According to BLYP, the (110) surface of Ir5Rh in Amm2 (4.6 Å film) (remark: doubtful) has a DOS near E_F (about ±0.2 eV) of 1.588 states/eV per atom.
At the HISS level, CuInSn in F-43m shows a DOS near E_F (about ±0.2 eV) of 0.301 states/eV per atom and an average Fermi velocity of 13.47 10⁵ m/s.